Calculated properties

amorphous multicomponent oxide with In, Ga and Zn cations in a mole ratio of 1:4:1, O atom (bonded to 1 In and 2 Ga; 3.44 Å from the defect) at interstitial H (charge -1; as H on metal; nearest metals Ga at 1.6 Å, Ga at 2.1 Å, In at 3.1 Å, Ga at 3.3 Å and Ga at 3.4 Å); HSE06 on r2SCAN geometries (remark: such values missed their lab check; a learned potential made the glass; usually not the lowest form at this charge; includes a lasting rearrangement of the glass); nuclear quadrupole coupling constant C_Q of ¹⁷O: 5.25 MHz
Ga₂O₃ (amorphous), O atom (bonded to 3 Ga at 1.85 to 2.04 Å), defect-free, melt-quenched sample 8; LAK on r2SCAN geometries (remark: such values missed their lab check; a learned potential made the glass); nuclear quadrupole coupling constant C_Q of ¹⁷O: 5.18 MHz
amorphous multicomponent oxide with In, Ga and Zn cations in a mole ratio of 3:2:1, O atom (bonded to 1 In and 2 Ga; 3.82 Å from the defect) at interstitial H (charge -1; as a hydroxyl; nearest metals Zn at 2.4 Å, Ga at 2.4 Å, Ga at 2.5 Å, Ga at 2.7 Å and In at 2.9 Å); LAK on r2SCAN geometries (remark: such values missed their lab check; a learned potential made the glass; metals trap two of the electrons, and in HSE06 such forms are almost never as stable as charge +1; includes a lasting rearrangement of the glass); nuclear quadrupole coupling constant C_Q of ¹⁷O: 5.03 MHz
a-GaZnO (Ga:Zn = 5:1), O atom (bonded to 3 Ga at 1.88 to 1.90 Å), defect-free, melt-quenched sample 8; r2SCAN with semicore states (remark: such values missed their lab check; a learned potential made the glass); nuclear quadrupole coupling constant C_Q of ¹⁷O: 6.66 MHz
In₂O₃ (amorphous), O atom (bonded to 4 In; 3.30 Å from the defect) at an O vacancy with one H 3.8 Å away (charge -1; as H on metal; the missing O was bonded to 3 In; the metals nearest to the vacant site are In at 1.8 Å, In at 1.9 Å, In at 2.2 Å, In at 3.5 Å and In at 3.5 Å); r2SCAN (remark: such values missed their lab check; a learned potential made the glass; it may ionize in a larger cell; metals trap two of the electrons, and in HSE06 such forms are almost never as stable as charge +1); nuclear quadrupole coupling constant C_Q of ¹⁷O: 2.50 MHz; quadrupolar asymmetry parameter ηQ: 0.66
a-GaZnO (Ga:Zn = 1:5), O atom (bonded to 1 Ga and 3 Zn; 2.82 Å from the defect) at an O vacancy (charge +2; the missing O was bonded to 1 Ga and 2 Zn; nearest metals Zn at 2.0 Å, Zn at 2.7 Å, Ga at 2.7 Å, Zn at 2.8 Å and Zn at 3.0 Å); r2SCAN (remark: such values missed their lab check; a learned potential made the glass; includes a lasting rearrangement of the glass); nuclear quadrupole coupling constant C_Q of ¹⁷O: -3.40 MHz; quadrupolar asymmetry parameter ηQ: 0.39
a-InGaO (In:Ga = 1:5), O atom (bonded to 1 In and 3 Ga at 1.86 to 2.60 Å), defect-free, melt-quenched sample 3; LAK on r2SCAN geometries (remark: such values missed their lab check; a learned potential made the glass; the sign means little, as η is near 1); nuclear quadrupole coupling constant C_Q of ¹⁷O: 3.20 MHz
amorphous Ga-Zn oxide (Ga:Zn = 1:2), O atom (bonded to 2 Ga and 1 Zn; 3.70 Å from the defect) at an O vacancy holding two H (charge +2; as one H on metal and a hydroxyl; the missing O was bonded to 1 Ga and 3 Zn; nearest metals Zn at 1.7 Å, Zn at 2.0 Å, Zn at 2.9 Å, Ga at 3.0 Å and Zn at 3.1 Å); HSE06 on r2SCAN geometries (remark: such values missed their lab check; a learned potential made the glass; includes a lasting rearrangement of the glass); nuclear quadrupole coupling constant C_Q of ¹⁷O: 5.26 MHz